How well do first-principles methods describe β-PbO (Pbcm)?

Cohesive energy
- calculated, r²SCAN: 4.07 eV/atom
- calculated, r2SCAN+rVV10: 4.24 eV/atom
- lab: 3.4134 eV per atom (yellow, 0 K)